HSE06 ΔSCF gives a Si atom (bonded to 4 O at 1.60 to 1.62 Å; 1.1 Å into the amorphous SiO2 from the interface) in a stack of Si(001)–SiO2 interface subjected to a biaxial compression of 1.5% (remark: atoms' shifts narrowly missed their lab check; one small model of the interface; the frozen core made Si's shifts 12% too large in test molecules; includes this model's interface dipole) a Si 2p core-level shift with respect to the mean binding energy in the silicon interior of 3.56 eV.